Formula, Symmetry, Case, Theory, Surface formation energy [J m⁻²]
tetragonal LaMg4Ag2(110), I4/mmm, -, DFT-r2SCAN, 0.7
CrSi, P213, "(111) surface, no spin", DFT-PBEsol, 2.8
orthorhombic cesium telluride(100), Pnma, -, DFT-r2SCAN, 0.2
orthorhombic Na2HgF6(100), Pnnm, -, DFT-r2SCAN, 0.2
orthorhombic SrMgIn2(130), Cmcm, -, r²SCAN+rVV10, 0.7
Ac2Ga2Te, R-3m, (01-15) surface, r²SCAN+D4, 0.9
Ba3Ag3Cd8, Immm, (100) surface, DFT-r2SCAN, 0.6
yttrium hafnate pyrochlore(331), -, -, r²SCAN+rVV10, 1.5